Calculated properties

crystal & system & method & remark & result \\
\hline
e + Si(SH)$_{3}$ → SH + Si(SH)$_{2}$+ + 2e (dissociative ionization, gas phase) & - & B2GP-PLYP-D3(BJ)//ωB97X-D3(BJ) & not checked against measurements & 0 K thermochemical threshold energy 10.54 eV \\
tetragonal (P42/nmc) ZrO2 with S on 6.25% of the anion sites & stress-free, Zr32O60S4 cell & r²SCAN+rVV10 & this method missed its lab check; the tetragonal cell is distorted, and is tetragonal only on average & mean static relative permittivity at constant strain 33.2; minimum principal static dielectric constant (clamped, constant strain) 20.9; intermediate principal value of the clamped static dielectric tensor 37.4; maximum principal value of the clamped static dielectric tensor (constant strain) 41.4 \\